EAM (force field) predicts that Co4Ni3Pd (space group P-6m2) has a volume per atom of 11.6 Å3/atom.
PET-OMAD-S (machine-learned potential) predicts that Cs2GeCl3Br (space group Fmm2) has a volume per atom of 33.8 Å3/atom.
PET-MAD-S 1.6+D3(BJ) (machine-learned potential) predicts that LuClBr2 (space group C2/m) has a volume per atom of 32.1 Å3/atom.
optPBE-vdW predicts that CaMgBi2 (space group P4/nmm) has a volume per atom of 30.4 Å3/atom.
DFT-r2SCAN gives Ge3C (space group Imm2) a volume per atom of 17.2 Å3/atom.
PET-OMat-S (machine-learned potential) gives Sr4Ag2Cu2Bi3As (space group Imm2) a volume per atom of 28.4 Å3/atom.
rev-vdW-DF2 gives ZrSnS3Se (space group Pm) a volume per atom of 23.8 Å3/atom.
PET-OMat-S (machine-learned potential) gives MgScCu2 (space group P63/mmc) a volume per atom of 16.8 Å3/atom.